Computed values

Crystal, Symmetry, System, Theory, Mean density of states in a window of roughly ±0.2 eV centred on EF [states/eV per atom]
La3GaO, C2/m, "(110) surface, 12.4 Å film", DFT (LDA), 0.952